First-principles data

C17H15NS4 (P1, triclinic)
functional: r2SCAN+D3(BJ)
volume: 11.0 Å³ per atom

Ni3Cu2Zn3 (Immm, orthorhombic)
functional: DFT-r2SCAN
volume: 11.6 Å³ per atom

MnFe8Ru3Pd4 (P4mm)
functional: MACE-MPA-0 (machine-learned potential)
volume: 13.3 Å³ per atom

AuInSTe (R3m, rhombohedral)
functional: DFT-PBEsol
volume: 28.6 Å³ per atom

CaCu2VS4 (I-42m, tetragonal), at 3 GPa
functional: DFT-r2SCAN
volume: 19.6 Å³ per atom

Rh5Ge (C2/m, monoclinic), +3% biaxial strain in the (001) plane
functional: DFT-r2SCAN
volume: 14.3 Å³ per atom

Au4Ga3Bi3 (P3m1)
functional: DFT-r2SCAN
volume: 23.5 Å³ per atom

Ru3Ni2Al5 (P2/m)
functional: DFT-r2SCAN
volume: 12.7 Å³ per atom

HfSnSe4 (P-3m1, trigonal), +1% biaxial strain in the (0001) plane
functional: optB88-vdW
volume: 27.1 Å³ per atom

Ti3TaAl2C2 (P-3m1)
functional: PET-MAD-S 1.6 (machine-learned potential)
volume: 14.0 Å³ per atom

ZrSi6CGe6 (R3m, rhombohedral)
functional: DFT-r2SCAN
volume: 20.2 Å³ per atom

NaGaPH (P63mc, hexagonal)
functional: vdW-DF-C09
volume: 17.2 Å³ per atom